{"formula": "surface reaction SiH2I2(ads) → SiHI2(ads) + H(ads) on Ni/Si-terminated NiSi(111) initially covered with CO at 8.6 per nm²", "case": "lateral cell area: 1.16 nm²", "xc": "harmonic transition-state theory on rev-vdW-DF2", "remark": "this method missed its lab check on clean surfaces' barriers; the surface itself rearranges; it may split as it lands; the layer rearranges into a higher form than its reference, and a lower one may exist; the barrier may be too low, as DFT didn't follow the whole path", "log10 of the forward rate constant in s⁻¹ (200 °C)": -7.2, "log10 of the forward rate constant in s⁻¹ (300 °C)": -3.7, "log10 of the forward rate constant in s⁻¹ (400 °C)": -1.3}
{"formula": "single N adatom on a MoSe2 monolayer", "xc": "HSE06//r2SCAN+rVV10", "remark": "the same calculation in r2SCAN+rVV10 missed its lab check on barriers; the adatom is metastable, as it's lower once it enters or rearranges the surface; it may sink or react before it hops", "hopping diffusion barrier in the easiest direction [eV]": 1.515}
{"formula": "ZrSi2", "sg": "No. 63", "case": "bound O–vacancy pair, with the vacancy on the Zr site,, O in 2-fold Si coordination", "xc": "r2SCAN+rVV10 on rescaled r2SCAN geometries", "remark": "not checked against measurements", "binding energy of interstitial O to the vacancy (positive if they attract, without zero-point energy) [eV]": 0.70, "binding energy of interstitial O to the vacancy (positive if they attract, with zero-point energy from r2SCAN) [eV]": 0.70}
{"formula": "dried amorphous SiO2, with strained, exposed Si and 1.4 free OH per nm²", "case": "reaction O-H* + AlMe3 → O-AlMe2* + CH4 (first ligand exchange), lateral cell area of 1.45 nm²", "xc": "ωB97M-V//r2SCAN+rVV10 with a CCSD(T) cluster correction", "remark": "r2SCAN+rVV10 missed its lab check on barriers; one patch of a glass that a learned potential made", "activation barrier (from the adsorbed state) [eV]": 0.55, "transition-state energy (relative to the separated reactants) [eV]": -0.51, "reverse barrier (from the adsorbed products) [eV]": 1.95}
{"formula": "amorphous In-Ga-Zn-O (In:Ga:Zn = 1:4:1)", "case": "O atom (of those within 4 Å) whose 1s level changes most at an O vacancy (charge +2)", "xc": "r2SCAN", "remark": "such values missed their lab check; a learned potential made the glass; most sites include a lasting rearrangement of the glass", "size of the quadrupole coupling C_Q of ¹⁷O (mean over 34 sites) [MHz]": 4.80, "size of the quadrupole coupling C_Q of ¹⁷O (lowest of 34 sites) [MHz]": 2.10, "size of the quadrupole coupling C_Q of ¹⁷O (highest of 34 sites) [MHz]": 7.49, "scatter (1σ) of the size of the quadrupole coupling C_Q of ¹⁷O (over 34 sites) [MHz]": 1.33, "size of the quadrupole coupling C_Q of ¹⁷O (mean over the 4 sites where it's bonded to 2 Ga and 1 Zn) [MHz]": 5.46, "size of the quadrupole coupling C_Q of ¹⁷O (mean over the 11 sites where it's bonded to 3 Ga) [MHz]": 5.49}
{"formula": "hexagonal La2O3", "case": "Y atom occupying a La lattice site, charge -1, spin 1/2, about Cs symmetry, nucleus: La with 7 O at 2.31 to 2.76 Å, 3.95 Å from the atom with the most spin, mean of 2 alike", "xc": "r2SCAN on HSE06 geometries", "remark": "hardly checked against measurements for such a metal; the defect's images may have set the spin's place; the orbital term is left out, and may be large; the isotropic part lacks core polarization", "isotropic ¹³⁹La hyperfine coupling a [MHz]": 13.8, "axial ¹³⁹La hyperfine coupling b (A∥ = a + 2b) [MHz]": 0.24}
{"formula": "Al vacancy near the interface of a Si3N4 layer on the polar faces of Al0.25Ga0.75N", "case": "5.8 Å into the Al0.25Ga0.75N from interface 1, the metal face, (0001), of Al0.25Ga0.75N against Si3N4, at a site bonded to 4 N, Fermi level at the VBM of Al0.25Ga0.75N, against fcc Al", "xc": "HSE06", "remark": "one site in one model; a broken-symmetry spin state; a hybrid's energy for a metal is a doubtful reference; not checked against measurements", "formation energy (charge +1) [eV]": 8.88}
{"formula": "(Ba, Zr) co-substituted perovskite CaTiO3 (1 Ba on Ca sites and 1 Zr on Ti sites per 8 formula units)", "case": "one quasi-random realization, no residual stress", "xc": "PBEsol", "remark": "not checked against measurements; the perovskite cell's tilts and polarity may come from its cation order", "energy relative to 0.875 perovskite CaTiO3 + 0.125 perovskite BaZrO3 [meV per formula unit]": 123.3}
{"formula": "α-Ga2O3 (R-3c) doped with Ge on 6.25% of the Ga sites (2.6×10²¹ cm⁻³)", "case": "neutral dopants in a periodic supercell, undoped r2SCAN lattice parameters, without SOC", "xc": "HSE06 on r2SCAN geometries", "remark": "this method missed its lab check", "calculated change in the band gap on doping (between the host-like band edges) [eV]": -0.407}
{"formula": "lone Mg adatom at a step of W(110) whose edge runs along a close-packed row", "xc": "transition-state theory on PBEsol with r2SCAN+rVV10's prefactor", "remark": "the same calculation in r2SCAN+rVV10 missed its lab check on barriers", "rate per path of hopping along the step's foot (25 °C) [s⁻¹]": 1e+08, "rate per path of hopping along the step's foot (100 °C) [s⁻¹]": 8.3e+08, "rate per path of hopping along the step's foot (250 °C) [s⁻¹]": 9e+09, "rate per path of hopping along the step's foot (400 °C) [s⁻¹]": 3.4e+10}
{"formula": "bare β-Si3N4(0001)", "case": "C atom (in C5MoO5; bonded to O and Mo, and to N of the surface; C-O 1.35 Å, C-Mo 2.46 Å, C-surface N 1.33 Å) of reacted Mo(CO)6 (split into C5MoO5 (on N and Si) and CO (on N and Si)), coverage 0.67 per nm²", "xc": "r2SCAN+rVV10", "remark": "the surface is metastable, as it has a lower form; other products may be lower", "height above the adsorbate-free surface's top heavy atom [Å]": 0.8}
{"formula": "the reaction SiH4* + Cl* → SiH3* + HCl* on Si-terminated CoSi2(111) precovered with 9.9 Cl per nm²", "case": "1.12 nm² cell", "xc": "RPBE//rev-vdW-DF2", "remark": "the layer has a lower arrangement that the search missed; the barrier may be too high, as the path starts above the reactants' lowest state; the surface itself rearranges; the layer rearranges into a higher form than its reference, and a lower one may exist; may include a further rebuilding of the surface; the clean surface's value is doubtful", "energy of the transition state less that on the clean surface, both relative to the gas [eV]": 3.87}
{"formula": "near-interface oxygen vacancy in a-La2O3/a-SiO2", "case": "2.4 Å into the amorphous La2O3 from interface 1, total charge 0, reaction: the O vacancy + H2 → 2 H on its cations", "xc": "r2SCAN+rVV10", "remark": "one path at one site in one model; a doubtful saddle; no saddle lies above both ends; a lower spin state wasn't relaxed; not checked against measurements", "energy of the transition state relative to the neutral site alone and H2 in the gas [eV]": 0.04}
{"formula": "GaN(0001), with three Cl for every four top Ga atoms", "case": "etch step *GaCl + HF(g) → *GaCl-F + H (on 1 N) (HF splitting its H-F bond), at a site where one Ga atom starts bonded to N at 1.94, N at 1.95, N at 1.97, Cl at 2.17 Å, 1.05 nm² cell", "xc": "rev-vdW-DF2//r2SCAN+rVV10", "remark": "not checked against measurements; a barrierless path may exist; a higher saddle may lie on the way; the polar slab has an unscreened field; the saddle covers only a later part of the step", "activation barrier (from the adsorbed state) [eV]": 1.50, "transition-state energy (relative to the separated reactants) [eV]": 1.22, "overall barrier (largest rise from any state to a later one) [eV]": 1.50}
{"formula": "ZnSnO3 (amorphous)", "case": "one H2 molecule, saddle point at a single cell's diffusion bottleneck, whose center is 1.38 Å from the closest atom of the guest-free glass, closest contact d(H–Zn) = 1.87 Å", "xc": "r2SCAN+rVV10", "remark": "a learned potential made the glass; bonds of the glass change; for the intact gas, which may also react with the glass; the gas reacts beyond the saddle; the energy may include a settling of the glass", "harmonic wavenumber of the guest with the glass held still (highest mode) [cm-1]": 4020, "harmonic wavenumber of the guest with the glass held still (2nd highest mode) [cm-1]": 950, "harmonic wavenumber of the guest with the glass held still (3rd highest mode) [cm-1]": 890, "harmonic wavenumber of the guest with the glass held still (4th highest mode) [cm-1]": 700, "harmonic wavenumber of the guest with the glass held still (5th highest mode) [cm-1]": 360}
{"formula": "diffusion of the pair of substitutional S and a vacancy on Si sites along the (211) twin boundary in C11b MoSi2", "xc": "r2SCAN", "remark": "not checked against measurements", "migration barrier (along [1-20]) [eV]": 1.88, "migration barrier (along [21-5]) [eV]": 2.04, "migration barrier in the easiest direction minus the bulk's [eV]": 0.73}
{"formula": "TaSi2", "sg": "No. 180", "case": "Be(i) diffusion", "xc": "PBEsol on r2SCAN geometries", "remark": "not checked against measurements", "migration barrier (along [100]) [eV]": 1.75, "migration barrier (in all three dimensions) [eV]": 2.22, "solution energy at the highest saddle (against bulk Be) [eV]": 3.53}
{"formula": "Cu2Al3", "sg": "No. 164", "case": "free-standing [2-1-10] nanowire (d = 0.47 nm), 5 atoms per unit cell, composition Al3Cu2, T = 300 K, transport along the wire axis", "xc": "RPBE on rescaled r2SCAN geometries", "remark": "not checked against measurements; run without spin, though it may be magnetic", "ballistic conductance (Fermi level shifted by -0.2 eV) [G₀]": 3.75, "ballistic conductance (Fermi level shifted by -0.1 eV) [G₀]": 2.60, "ballistic conductance (Fermi level shifted by +0.1 eV) [G₀]": 3.93, "ballistic conductance (Fermi level shifted by +0.2 eV) [G₀]": 3.54}
{"formula": "aqueous cleavage of the Si-O bond of SiH-O at a corner of the cage Si4O6, whose other corners bear H (a cluster model of hydrogen silsesquioxane) by water (helped by H3PO4)", "case": "plus 3 explicit H2O, etchant conc. 1 M, proceeding associatively", "xc": "LC-ωPBE-D3(BJ)/SMD//B3LYP-D4", "remark": "this method missed its lab check", "Gibbs energy of the second intermediate relative to the separated reactants (adduct, 25 °C) [kJ/mol]": 33.2}
{"formula": "As2Se3 (amorphous)", "case": "reaction As-As + HF → As-F + H-As of one molecule with one As-As bond, typical single bond, r = 2.51 Å, attacked As (2 Se, 1 As), leaving As (2 Se, 1 As, at 94° and 101° to the bond)", "xc": "rev-vdW-DF2 on r2SCAN+rVV10 geometries", "remark": "the same calculation in r2SCAN+rVV10 missed its lab check on reaction energies; a learned potential made the glass", "reaction energy (from the free gas and the empty glass, negative if favourable) [eV]": 0.73}
{"formula": "gaseous Hf(NEtMe)3", "case": "name: tris(ethylmethylamido)hafnium", "xc": "G0W0@ωB97X-D3(BJ)//ωB97X-D3(BJ)", "remark": "not checked against measurements", "binding energy of occupied level 7 (counted from the highest, with levels of like energy grouped) [eV]": 12.5, "binding energy of occupied level 8 (counted from the highest, with levels of like energy grouped) [eV]": 13.3, "binding energy of occupied level 9 (counted from the highest, with levels of like energy grouped) [eV]": 14.3, "binding energy of occupied level 10 (counted from the highest, with levels of like energy grouped) [eV]": 14.9, "binding energy of occupied level 11 (counted from the highest, with levels of like energy grouped) [eV]": 15.3, "binding energy of occupied level 12 (counted from the highest, with levels of like energy grouped) [eV]": 15.8}
{"formula": "(44-81) twin boundary of TaN with the WC structure", "xc": "LDA + Landauer transport", "remark": "the same calculation in r2SCAN missed its lab check on pure metals' clean boundaries; a lower structure may exist; sensitive to the cell, as the crystal has few channels", "specific resistance of one spin channel alone (spin up) [fΩ m²]": 117, "specific resistance of one spin channel alone (spin down) [fΩ m²]": 119}
{"formula": "amorphous In-Ga-Zn-O (In:Ga:Zn = 1:2:1)", "case": "O atom (bonded to 1 In, 1 Ga and 1 Zn; 3.31 Å from the defect) at an O vacancy (charge 0; the missing O was bonded to 1 In, 1 Ga and 1 Zn; nearest metals Ga at 1.6 Å, Zn at 1.8 Å, In at 2.5 Å, Zn at 3.2 Å and Ga at 3.3 Å)", "xc": "r2SCAN", "remark": "such values missed their lab check; a learned potential made the glass", "quadrupole coupling C_Q of ¹⁷O [MHz]": 5.45, "field-gradient asymmetry η": 0.28}
{"formula": "oxygen interstitial near the heterointerface of an amorphous HfO2 film on amorphous InGaZn4O7", "case": "0.1 Å inside a-HfO2 from interface 2, coordinated by 1 O (q = +2) or by 2 Hf and 1 In (q = -2)", "xc": "HSE06", "remark": "one site in one model; a metastable level; the glass itself may hold the carrier; the defect moves or rebonds away from this site; not converged with the cell's size; its depth differs with its charge; this method missed its lab check; includes rebonding", "vertical level above valence band of amorphous InGaZn4O7 (charge -1 to -2) [eV]": 2.76, "relaxation energy after the vertical transition (charge -1 to -2) [eV]": 1.86, "mass-weighted displacement ΔQ between the charge states (-1/-2) [amu^½ Å]": 22.2}
{"formula": "SiH3CH3* → SiH2CH3* + H* on CoSi(100) (Co/Si-terminated) with 1.3 nm⁻² of preadsorbed N,N'-diisopropylacetamidinate", "case": "1.56 nm² cell, iPr-amd: N,N'-diisopropylacetamidinate", "xc": "harmonic transition-state theory on r2SCAN+rVV10//rev-vdW-DF2", "remark": "the same calculation in rev-vdW-DF2 missed its lab check on clean surfaces' barriers; it may split as it lands; the slab's lower magnetic state isn't used", "log10 of the forward rate constant in s⁻¹ (200 °C)": 11.3, "log10 of the forward rate constant in s⁻¹ (300 °C)": 11.6, "log10 of the forward rate constant in s⁻¹ (400 °C)": 11.9}
{"formula": "gas-phase reaction TaCl4(Me-amd) → TaCl3(Me-amd) + Cl", "case": "Me-amd: N,N'-dimethylacetamidinato", "xc": "a collision-limit estimate on r2SCAN-D4//PBE0-D3(BJ)", "remark": "not checked against measurements", "log10 of an upper bound on the high-pressure rate constant in s⁻¹ (200 °C)": -25.1, "log10 of an upper bound on the high-pressure rate constant in s⁻¹ (300 °C)": -17.7, "log10 of an upper bound on the high-pressure rate constant in s⁻¹ (400 °C)": -12.6}
{"formula": "tetragonal (P42/nmc) HfO2 with Al on 9.38% of the cation sites and P on 9.38% of the cation sites", "case": "stress-free, one quasi-random Hf26Al3P3O64 cell", "xc": "PBEsol", "remark": "not checked against measurements; the tetragonal cell is distorted, and is tetragonal only on average", "shortest edge of the pseudocubic cell [Å]": 5.022, "middle edge of the pseudocubic cell [Å]": 5.051, "longest edge of the pseudocubic cell [Å]": 5.137}
{"formula": "hydroxylated m-HfO2(-111), OH_t = 2.3 nm⁻² and OH_br = 2.3 nm⁻² (t = terminal, br = bridging)", "case": "reaction O-H* + Cu(hfac)2 → O-Cu(hfac)* + Hhfac (first ligand exchange), lateral cell area of 1.31 nm²", "xc": "r2SCAN+rVV10", "length of the new Cu-O bond in the product [Å]": 1.83}
{"formula": "SiH3Cl/Mo3Si(110) (Si-terminated, Si precoverage 8.9 nm⁻²)", "case": "lateral cell area: 1.35 nm²", "xc": "rev-vdW-DF2", "remark": "this method missed its lab check on clean surfaces", "adsorption energy (negative if bound) [eV]": -0.40}
{"formula": "anatase TiO2(001) without adsorbates", "case": "etch step *TiCl3 + HCl(g) → *TiCl3-Cl + H (on 1 Cl) (HCl splitting its H-Cl bond; once the site has reacted with 3 HCl), A = 1.28 nm² per surface cell", "xc": "HSE06-D3(BJ)//r2SCAN+rVV10", "remark": "not checked against measurements; other bonds change too; the product isn't quite the equation's; the surface is metastable, as it has a lower form", "reaction energy (from the separated reactants to the product) [eV]": -0.76}
{"formula": "Ge segregated to the (21-31) twin boundary of hcp Ru", "case": "one impurity atom per 0.93 nm²", "xc": "r2SCAN", "remark": "not checked against measurements; the host has moments that may be an artifact", "free-surface segregation energy from a substitutional site in bulk Ru (negative if bound) (solute at its most stable site on either fracture surface) [eV]": -2.50}
{"formula": "amorphous In-Ga-Zn-O (In:Ga:Zn = 5:1:6)", "case": "O atom (bonded to 1 In and 3 Zn; 3.33 Å from the defect) at interstitial H (charge -1; as a hydroxyl; nearest metals Zn at 2.5 Å, Zn at 2.6 Å, Ga at 2.6 Å, Zn at 2.7 Å and Zn at 3.0 Å)", "xc": "HSE06 on r2SCAN geometries", "remark": "such values missed their lab check; a learned potential made the glass; it may ionize in a larger cell; metals trap two of the electrons, and in HSE06 such forms are almost never as stable as charge +1; includes a lasting rearrangement of the glass", "quadrupole coupling C_Q of ¹⁷O [MHz]": -1.69}